First-principles data

- elemental silicon, H interstitial complexed with a substitutional Sn impurity, net spin 1 μB at charge 0 and 0 μB at charge -1: r²SCAN (remark: one charge is never the lowest (negative U); such values missed their lab check) Franck–Condon relaxation energy in charge state 0 after a vertical transition from charge state -1 0.08 eV, S (q = 0, from the q = -1 geometry) 4.5, effective phonon energy ħΩ in charge state 0, along the 0/-1 configuration coordinate 19 meV, Franck–Condon relaxation energy in charge state -1 after a vertical transition from charge state 0 0.09 eV, S (q = -1, from the q = 0 geometry) 4.6, effective phonon energy ħΩ in charge state -1, along the 0/-1 configuration coordinate 19 meV
- Au_2 cluster on monolayer WS₂, unreacted with the surface: r²SCAN+rVV10 (remark: this method missed its lab check) energy of the heaped or upright form less the flat-lying form -0.67 eV
- gaseous VI2⁻, quintet, anion of: vanadium diiodide: ωB97X-D3(BJ) V–I distance (center to ligand) 2.666 Å, ∠I–V–I 180 °
- low-density non-crystalline InGaZnO₄ (mass density 5.53 g/cm³), In atom (neighbours O at 2.07, 2.09, 2.13, 2.14 and 2.24 Å; nearest metal In at 3.01 Å; 5.65 Å from the defect) at an O vacancy (charge +1; the missing O was bonded to 3 In; nearest metals In at 1.9 Å, In at 2.0 Å, In at 2.6 Å, Ga at 2.9 Å and In at 3.1 Å): LAK on r²SCAN geometries (remark: a learned potential made the glass; this form is never the stable one in HSE06) s-orbital spin population in the atom's PAW sphere 0.001 electrons, p-electron spin moment of the atom within its PAW sphere 0.000 electrons, d-orbital spin population in the atom's PAW sphere 0.001 electrons
- gas-phase reaction O3 → O2 + O: a collision-limit estimate on ωB97M(2)//PBE0-D3(BJ) with Lindemann falloff (remark: not checked against measurements) log10 of an upper bound on the rate constant in s⁻¹ at 300 °C, in 100 Pa of N₂ 1.6
- monoclinic HfO2 in P21/c, C on O's site next to interstitial H, charge +3, at a 3-fold site of O, C1 symmetry: HSE06 at r²SCAN's lattice length of the defect's C-H bond 1.078 Å
- rhodium aluminide in Pm3̄m, freestanding (110) thin film (t = 0.63 nm), 3 atomic layers, with 8 Cl atoms/nm² adsorbed in an ordered layer on the top face, 300 K, current along [001], by projection on atomic spheres: r²SCAN (remark: the adsorbed atoms are so close that they probably repel and overlap) relative contribution of adsorbed chlorine to the ballistic conductance 4.2 %, layer-resolved ballistic conductance fraction (layer 1 from the top, mixed Al–Rh plane) 32.8 %, layer-resolved ballistic conductance fraction (layer 2 from the top, mixed Al–Rh plane) 28.5 %, layer-resolved ballistic conductance fraction (layer 3 from the top, mixed Al–Rh plane) 34.4 %
- abstraction reaction RhCl(CO)₂ + SiH₃ → Rh(CO)₂ + SiH₃Cl in the gas phase: transition-state theory with Eckart tunneling on CCSD(T)//ωB97X-D3(BJ) (remark: not checked against measurements; in ωB97M-V at 300 °C it's limited by collisions, so only an upper bound; overstated, as the saddle lies below the reactants; its basis overbinds saddles with such heavy atoms, so the barrier is probably too low) base-10 logarithm of the limiting high-pressure rate constant k∞ in cm³ molecule⁻¹ s⁻¹ at 100 °C -9.4, base-10 logarithm of the limiting high-pressure rate constant k∞ in cm³ molecule⁻¹ s⁻¹ at 200 °C -9.3, base-10 logarithm of the limiting high-pressure rate constant k∞ in cm³ molecule⁻¹ s⁻¹ at 300 °C -9.3, base-10 logarithm of the limiting high-pressure rate constant k∞ in cm³ molecule⁻¹ s⁻¹ at 400 °C -9.2
- hole-induced peroxide defect (self-trapped holes, net charge +2) in amorphous In-Ga-Zn oxide of atomic ratio In:Ga:Zn = 3:1:2, on atoms within a few Å of an O site at the top of the valence band, originally bonded to Zn at 1.96 Å, In at 2.05 Å, In at 2.07 Å: HISS (remark: a learned potential made the glass; not checked against measurements, and a related check on crystals missed; a single hole may be bound too weakly; one site in one model) effective electron–electron correlation energy U -0.33 eV
- antiperovskite CLa₃Pb, r2SCAN structure: LAK Sharvin conductance per unit area through the (001) plane 0.297 ×10¹⁵ S/m², Sharvin conductance per unit area through the (110) plane 0.302 ×10¹⁵ S/m², Sharvin conductance per unit area through the (111) plane 0.306 ×10¹⁵ S/m²
- SiClF₃ adsorbate on Si-terminated RhSi(011) with the MnP structure (lattice axes b < a < c): detailed balance with unit sticking on r²SCAN+rVV10//rev-vdW-DF2 (remark: the same calculation in rev-vdW-DF2 missed its lab check on binding energies) log10(k_des/s⁻¹) at 200 °C 12.2, log10(k_des/s⁻¹) at 300 °C 12.7, log10(k_des/s⁻¹) at 400 °C 13.0
- V_O near the interface of SiO₂ on Si₀.₇₅Ge₀.₂₅(110), Si₀.₇₅Ge₀.₂₅ lattice-matched in plane to Si, 4.7 Å into the amorphous SiO2 from interface 2, at a site bonded to 2 Si: HSE (remark: one site in one model; a metastable level; this method missed its lab check; includes rebonding) mass-weighted distortion ΔQ (+2/+1) 8.1 amu^½ Å